Simulation summary

## As2Se2S (C2/m)
HSE06+SOC results
intrinsic S(600 K) along the σ_max axis: -498 μV K⁻¹
intrinsic S(900 K) along the σ_max axis: -400 μV K⁻¹
intrinsic Seebeck coefficient along the second most conductive axis at 600 K: -633 μV K⁻¹
intrinsic Seebeck coefficient along the second most conductive axis at 900 K: -416 μV K⁻¹
intrinsic S at T = 600 K along the principal axis with the smallest σ: 230 μV K⁻¹
intrinsic S at T = 900 K along the principal axis with the smallest σ: 118 μV K⁻¹

## trigonal BaCa2Sb2 (P-3m1)
r2SCAN+SOC results
thermopower S (undoped, a direction, 900 K): -636 μV K⁻¹
Seebeck tensor component Scc at 900 K without doping: -374 μV K⁻¹

## tetragonal ordered Ga0.5Al0.5P (P-4m2)
r2SCAN+SOC results
intrinsic Seebeck coefficient at 900 K: -94 μV K⁻¹

## trigonal TbH3 (P-3c1)
HSE results
intrinsic Seebeck coefficient at room temperature: 60 μV K⁻¹
intrinsic Seebeck coefficient at 600 K: 37 μV K⁻¹
intrinsic Seebeck coefficient at 900 K: 29 μV K⁻¹